Compound & Space group & System & Functional & Remark & Result \\
\hline
CaScSe$_2$(110) surface & No. 123 & 8.4 Å film & hybrid DFT (HSE06) & - & calculated band-gap energy 0.0 eV \\
Ca$_2$CdI$_6$ & No. 162 & neutral I monovacancy (V$_{I}$), 27-atom cell, from the pure elements & DFT (LDA) & doubtful: it includes the strain energy of another functional's geometry & formation enthalpy 3.4 eV \\
Ba4Sn2Bi5 & P-1 & - & DFT-PBEsol & - & electronic DOS in a window of about ±0.4 eV centered on the Fermi energy 0.501 states/eV per atom \\
Mo$_3$Nb$_2$W$_2$(100) surface & No. 12 & 5.0 Å film & r2SCAN+SOC & - & electronic DOS in a window of about ±0.2 eV centered on the Fermi energy 1.164 states/eV per atom \\
Mn2ZrGe2 & - & (100) film, about 8 Å thick (on the ordered crystal's own axes), with Ni for the outermost Mn & DFT-PBEsol & - & avg. NN distance r$_{NN}$ 2.432 Å; thickness d from the bottommost to the topmost atom 5.995 Å; distance from a substituent to the closest unsubstituted atom of the slab 2.318 Å \\
S$_2$SnTe$_2$Zr & No. 8 & neutral Sn interstitial (Sn$_{i}$), 24-atom cell & hybrid DFT (HSE06) & - & calculated ε(lowest unoccupied) − ε(highest occupied) 0.000 eV \\
AgBaI$_3$(001) surface & No. 12 & 5.1 Å film & DFT (r2SCAN) & - & ionization potential 6.1 eV \\
Ga$_3$N$_2$P(11$\bar{2}$0) surface & No. 156 & 10.2 Å film & r2SCAN+D3(BJ)-ATM & - & ionization potential 4.8 eV \\